Simulation summary

According to r²SCAN, Hf2NbC2 (C2/c) has a colour parameter L* of 71, a color coordinate a* of 4, a CIELAB b* of 1 and a CIELAB chroma C* of 4.
According to r²SCAN, Mo₂Ti₄C₃P₃ (C2/c, monoclinic) has a colour parameter L* of 76, a color coordinate a* of 1, a CIELAB b* of 2 and a CIELAB chroma C* of 2.
At the r²SCAN level, La2PdAl (R3m) shows a colour parameter L* of 80, a color coordinate a* of 5, a CIELAB b* of 0.00 and a CIELAB chroma C* of 5.
At the r²SCAN level, Au₄Pd₄Ti (I4/mmm, tetragonal) shows a colour parameter L* of 84, a color coordinate a* of 4, a CIELAB b* of -2 and a CIELAB chroma C* of 5.
According to r²SCAN, Al₄RhLa (Pmma, orthorhombic) has a colour parameter L* of 81, a color coordinate a* of 0.00, a CIELAB b* of 1 and a CIELAB chroma C* of 1.
According to r²SCAN, Rh₂NbTi₃ (P4/mmm, tetragonal) has a colour parameter L* of 78, a color coordinate a* of 1, a CIELAB b* of 3 and a CIELAB chroma C* of 3.
According to r²SCAN, Al₄Pd₃La₂Ge (P-4m2, tetragonal) has a colour parameter L* of 80, a color coordinate a* of -1, a CIELAB b* of 3 and a CIELAB chroma C* of 3.
At the r²SCAN level, Sn₄ZnIr₃La₂ (P-4m2, tetragonal) shows a colour parameter L* of 75, a color coordinate a* of 0.00, a CIELAB b* of 9 and a CIELAB chroma C* of 9.